hexagonal Ti2AlN [P6_3/mmc], Li_Ti center by DFT (r2SCAN) → Li Bader charge 0.86 e, μ(Li) 0 μ_B, V_rel 0.8 Å3, minimum Li-N distance 2.09 Å
NH2OH-induced Sn-O bond rupture in the Sn(OH)3-OSn(OH)3 cluster model of SnO2 in aqueous media with the reagent's O as the donor atom, 3 additional explicit H₂O, etchant at 1 mol L⁻¹, path starting with binding of the new group at the metal center by B3LYP-D4/C-PCM (remark: this method missed its lab check; the metal has fewer neighbors than in many solids, so may react far more easily than its film; the metal may hold too few waters; ωB97M-V's barriers on metals are below measured ones; forms with a further bridge, which can be much lower, were left out) → ΔG(lower → upper point) at T = 25 °C using the barrier-determining pair from ωB97M-V 36.2 kJ mol⁻¹
monoclinic gallium oxide, Zn_Ga–Fe_Ga center, charge +2, spin 3, on the Ga site with 4 O at a mean 1.84 Å and the Ga site with 6 O at a mean 2.00 Å, about C1 symmetry by r2SCAN on HSE06 geometries (remark: the ground state is unsure) → total spin population on the Fe atoms 3.42 electrons, total spin population on the Ga atoms -0.01 electrons, total spin population on the O atoms 2.58 electrons, total spin population on the Zn atoms 0.02 electrons
gas-phase reaction Hf(CH3O)4 + HBr → Hf(CH3O)3Br + CH3OH by ωB97X-D3(BJ) → reaction entropy change ΔS at 298 K and a pressure of 1 bar 14.2 J/(mol K), zero-point energy correction to the reaction enthalpy 13.9 kJ mol⁻¹
cubic diamond (carbon), O_C–Mg_C center, charge +1, spin 3/2, about Cs symmetry, nucleus: C with 3 C at 1.50 to 1.51 Å and 1 Mg at 2.04 Å, 4.27 Å from the atom with the most spin by r2SCAN on HSE06 geometries (remark: the ground state is unsure) → net spin within the atom's Voronoi cell 0.352 electrons
reaction Ni(iPr-amd)2* → Ni(iPr-amd)* + iPr-amd* on Ni/Si-terminated NiSi(111) precovered with 1.3 N(CH3)2 per nm², 1.54 nm² cell, iPr-amd: N,N'-diisopropylacetamidinate by rev-vdW-DF2 (remark: the surface itself rearranges; the layer rearranges into a higher form than its reference, and a lower one may exist; DFT didn't follow the whole path) → TS Ni···N distance (bond cleavage) 3.23 Å, magnitude of the TS imaginary frequency with the slab atoms held fixed 77 cm^-1, net Bader charge on the adsorbate in the activated complex -1.64 e, ZPE difference between transition state and initial state 0.05 eV
NH2/NH-terminated a-Si3N4 (4.3 NH2 nm⁻², 4.3 NH nm⁻²), etch step (*N)2(*NH)Si(OH) + H2O(g) → (*N)2Si(OH)2···*NH2 (H2O adding across the Si-N back bond (to *NH)), at the Si initially bonded to O (1.64 Å) and three N (1.71, 1.79 and 1.86 Å), 1.16 nm² cell by RPBE//r2SCAN+rVV10 (remark: r2SCAN+rVV10 missed its lab check on barriers; its edge-sharing tetrahedra may be unusually reactive; one patch of a glass that a learned potential made; one site of one small amorphous model; other bonds change too; the surface is metastable, as it has a lower form) → activation energy from the adsorbed state 2.06 eV, E(TS) − E(separated reactants) 1.83 eV, reverse activation energy 2.45 eV
Zn_2/1T-SnS2 (monolayer), lowest in energy among the flat-lying isomers by r2SCAN+rVV10 (remark: the flat form isn't level) → smallest Zn-Zn separation within the cluster 2.47 Å, d_min to surface S 2.41 Å, Bader charge transfer from the cluster to the support (positive when the cluster loses electrons) 0.89 e, net spin magnetisation of the cluster by Hirshfeld partitioning 0.0 μ_B, adhesion energy relative to the free cluster frozen in its supported geometry (positive = bound) 1.24 eV
C interstitial near the SiO2/4H-SiC(1-100) interface, 0.6 Å deep in amorphous SiO2 measured from interface 2, +2 state with 1 C and 1 O neighbours, -2 state with 1 C and 2 Si neighbours by TASK (remark: one site in one model; not converged with the cell's size; the same calculation in HSE06 missed its lab check) → effective correlation energy U_eff at charge state -1 0.40 eV
product complex of the gas-phase protolysis Cu(P(CH3)3)Cp + N2H4 → Cu(P(CH3)3)(NH2NH) + CpH, singlet state by PBE0-D3(BJ)//ωB97X-D3(BJ) (remark: not checked against measurements) → ΔH_298 with respect to the isolated reactants 63.6 kJ mol⁻¹
elementary step Si3H8* → SiH3SiHSiH3* + H* on the Co/Si-terminated CoSi(100) surface precovered by 2.6 acac nm⁻², 1.56 nm² cell, acac: acetylacetonate by rev-vdW-DF2 (remark: not checked against measurements; an adsorbate has partly split; it may split as it lands) → reaction energy with each species adsorbed separately -0.17 eV
a-InGaO (In:Ga = 3:1), O atom (bonded to 2 In and 1 Ga; 3.22 Å from the defect) at an O vacancy holding one H (charge -1; as H on metal; the missing O was bonded to 3 In and 1 Ga; nearest metals In at 2.1 Å, In at 2.2 Å, Ga at 2.5 Å, In at 2.7 Å and In at 3.6 Å) by LAK on r2SCAN geometries (remark: such values missed their lab check; a learned potential made the glass; it may ionize in a larger cell; metals trap two of the electrons, and in HSE06 such forms are almost never as stable as charge +1) → ¹⁷O NMR quadrupolar coupling parameter C_Q 4.72 MHz
hydroxylated monoclinic HfO2(-111), with 2.3 terminal OH, 2.3 bridging OH and 2.3 H2O per nm², Zn atom (in C2H5Zn; bonded to C, and to 3 O of the surface) of the adsorbed product of the step O-H* + ZnEt2 → O-ZnEt* + C2H6, coverage 0.76 per nm² by r2SCAN ΔSCF on r2SCAN+rVV10 geometries (remark: not checked against measurements; the product may have lower forms) → Zn 2p3/2 CLS relative to Zn with 2 C neighbors in gaseous Zn(C2H5)2 -2.21 eV, initial-state part of the Zn 2p3/2 shift (relative to Zn bonded to 2 C in gaseous ZnEt2) -1.28 eV, final-state (screening) part of the Zn 2p3/2 shift (relative to Zn bonded to 2 C in gaseous ZnEt2) -0.93 eV
loss of one H atom from adsorbed CH3CH(CH3)O to the Si/Ti-terminated Ti5Si3(0001) surface, leaving CH3C(CH3)O* and H* by RPBE//rev-vdW-DF2 (remark: not checked against measurements; the program warned about an electronic state) → reaction energy with each species adsorbed separately -0.42 eV
α-cristobalite SiO2(101) with 4.9 single silanols per nm², S atom (in a molecule with no bond to the surface; bonded to 2 C; accepting an H bond from O) of intact adsorbed Et2S, coverage 0.61 per nm² by r2SCAN ΔSCF on r2SCAN+rVV10 geometries (remark: not checked against measurements) → core-level S 2p3/2 binding-energy shift (relative to S bonded to 2 C in gaseous Et2S) 0.07 eV, initial-state part of the S 2p3/2 shift (relative to S bonded to 2 C in gaseous Et2S) 0.84 eV, final-state (screening) part of the S 2p3/2 shift (relative to S bonded to 2 C in gaseous Et2S) -0.77 eV
cubic tungsten (W) [Im-3m], random substitution of tungsten by tantalum, c = 25.0/100 per lattice site by DFT-PBEsol → DOS at E_F 0.36 states/(eV atom)
hexagonal molybdenum monocarbide (MoC) [P-6m2], silicon diffusion by exchange with a vacancy, occupying the C lattice site, associated with a missing C atom by optB86b-vdW on r2SCAN geometries (remark: not checked against measurements) → E_b(solute–vacancy), with E_b > 0 for attraction 0.18 eV
anatase (titanium dioxide), Y_Ti center, net magnetization 2 μB (q = +1), 1 μB (q = 0) by hybrid DFT (HSE06) (remark: the same atoms are lower as another defect) → configuration coordinate displacement ΔQ for the +1/0 transition 2.96 amu^½ Å, maximum atomic displacement between charge states +1 and 0 0.24 Å
a-GaZnO (Ga:Zn = 1:1), O atom (neighbours Ga at 1.83 Å (which has 4 O), Ga at 1.86 Å (4 O), Zn at 1.91 Å (4 O)), pristine structure from quench run 7, 1 eV line broadening, absolute energy scale set by the measured peak of ZnO by r2SCAN with half a core hole (remark: not checked against measurements; a learned potential made the glass) → X-ray absorption cross-section σ at O K-edge peak 1 of 2 1.47 Mb, σ_peak (O K-edge, 2nd of 2 peaks) 0.51 Mb
cubic ordered Mg0.75Cd0.25Te [P-43m], K_i center, chemically ordered alloy, elemental reservoirs (Δμ_i = 0 for all species) by hybrid DFT (HSE06) (remark: a lower state may be missing; not checked against measurements) → formation energy (E_F = E_g/2) 0.09 eV, favoured charge state with the Fermi energy at the middle of the band gap 1 e, defect formation energy at the valence band maximum (q = +1) -1.28 eV
YF3(010) with one added YF3 unit, reaction Y* + F* + Hhfac(g) → Y(hfac)* + HF(g) at the added Y atom (originally bonded to 6 F), 1.66 nm² cell by r2SCAN+rVV10 (remark: not checked against measurements) → ligand uptake energy (negative = exothermic) -0.57 eV
elementary step *N2H4 → 2 *NH2 on Mo(321) in the presence of 3.6 preadsorbed N(CH3)2 species per nm², slab area 1.11 × 10⁻¹⁴ cm² per cell by rev-vdW-DF2 (remark: this method missed its lab check on clean surfaces' barriers; any barrier to entering the layer is left out) → energy of the activated complex relative to the reactant in the gas phase -0.78 eV
the gas-phase abstraction Co(Me-amd)2 + CH3 → Co(CH3NC(CH3)NCH2)(Me-amd) + CH4, Me-amd: N,N'-dimethylacetamidinate by PBE0-D3(BJ)//ωB97X-D3(BJ) (remark: the same calculation in ωB97M-V missed its lab check on transition metals' reaction enthalpies; spin-contaminated) → molar reaction enthalpy Δ_rH at T = 298 K -83.8 kJ mol⁻¹
amorphous 1:3:6 indium-gallium-zinc oxide, O atom (bonded to 1 Ga and 3 Zn; 3.36 Å from the defect) at an O vacancy with one H 4.0 Å away (charge -1; as H on metal; the missing O was bonded to 2 Ga and 2 Zn; the metals nearest to the vacant site are Ga at 1.3 Å, Zn at 1.8 Å, Zn at 2.0 Å, Zn at 3.1 Å and Ga at 3.6 Å) by HSE06 on r2SCAN geometries (remark: such values missed their lab check; a learned potential made the glass; metals trap two of the electrons, and in HSE06 such forms are almost never as stable as charge +1; includes a lasting rearrangement of the glass) → ¹⁷O NMR quadrupolar coupling parameter C_Q 2.50 MHz